Simulation summary

amorphous O-Zr-Si (16.7 at.% Zr and 16.7 at.% Si, balance O), Zr-site vanadium / HSE06 (remark: this method failed its lab check; a learned potential made the glass) / CTL standard deviation across sites, (+1/0), relative to E_VBM: 0.40 eV / CTL standard deviation across sites, (0/-1), relative to E_VBM: 0.36 eV / CTL standard deviation across sites, (-1/-2), relative to E_VBM: 0.48 eV
amorphous O-La-Al (20 at.% La and 20 at.% Al, balance O), Sn_{Al} / HSE06 (remark: this method failed its lab check; a learned potential made the glass) / CTL standard deviation across sites, (+1/0), relative to E_VBM: 0.36 eV / CTL standard deviation across sites, (0/-1), relative to E_VBM: 0.38 eV / CTL standard deviation across sites, (+1/-1), relative to E_VBM: 0.29 eV
amorphous O-Al-Hf (25 at.% Al and 12.5 at.% Hf, balance O), Cl_{i} / HSE06 (remark: this method failed its lab check; a learned potential made the glass) / CTL standard deviation across sites, (+1/0), relative to E_VBM: 0.37 eV / CTL standard deviation across sites, (0/-1), relative to E_VBM: 0.46 eV / CTL standard deviation across sites, (+1/-1), relative to E_VBM: 0.29 eV
amorphous O-Al (40 at.% Al, balance O), Mg_{i} / HSE06 (remark: this method failed its lab check; a learned potential made the glass) / CTL standard deviation across sites, (+2/+1), relative to E_VBM: 0.46 eV / CTL standard deviation across sites, (+1/0), relative to E_VBM: 0.53 eV / CTL standard deviation across sites, (+2/0), relative to E_VBM: 0.40 eV
amorphous O-Ti (33.3 at.% Ti, balance O), Co_{i} / HSE06 (remark: this method failed its lab check; a learned potential made the glass; the carrier often lies away from the defect) / CTL standard deviation across sites, (+1/0), relative to E_VBM: 0.20 eV / CTL standard deviation across sites, (+2/0), relative to E_VBM: 0.05 eV
amorphous O-Ta (28.6 at.% Ta, balance O), Yb_{Ta} / HSE06 (remark: this method failed its lab check; a learned potential made the glass; often metastable) / CTL standard deviation across sites, (-2/-3), relative to E_VBM: 0.25 eV
amorphous O-Si (33.3 at.% Si, balance O), Se_{Si} / HSE06 (remark: this method failed its lab check; a learned potential made the glass; HSE06 spreads holes too much in silica) / CTL standard deviation across sites, (+2/+1), relative to E_VBM: 0.24 eV / CTL standard deviation across sites, (+1/0), relative to E_VBM: 0.21 eV / CTL standard deviation across sites, (0/-1), relative to E_VBM: 0.39 eV
amorphous O-Hf-Si (16.7 at.% Hf and 16.7 at.% Si, balance O), Ti_{Si} / HSE06 (remark: this method failed its lab check; a learned potential made the glass) / CTL standard deviation across sites, (0/-1), relative to E_VBM: 0.44 eV / CTL standard deviation across sites, (-1/-2), relative to E_VBM: 0.65 eV / CTL standard deviation across sites, (0/-2), relative to E_VBM: 0.28 eV